According to LDA, the (11-20) surface of TaCrAlC (P-6m2) (7.4 Å film) has a computed band gap of 0.00 eV.